DFT results

| Compound | Symmetry | Case | Theory | Remark | Change in the rigid work of separation per Al atom (from the pure crystal's) [eV] | Peak traction (in rigid separation, estimated at r2SCAN's peak opening) [GPa] | Relative change in the peak traction (from the pure crystal's, estimated at r2SCAN's peak opening) [%] |
|---|---|---|---|---|---|---|---|
| Ir | Fm-3m, No. 225 | cleavage through a sheet of Al on Ir sites in the (111) plane, Al areal density 3.91 nm⁻², i.e. 1 per 4 in-plane primitive cells, uncharged cell, interlayer spacing 2.22 Å at the cut | RPBE on rescaled r2SCAN geometries | not checked against measurements | 0.04 | 36.1 | -3.2 |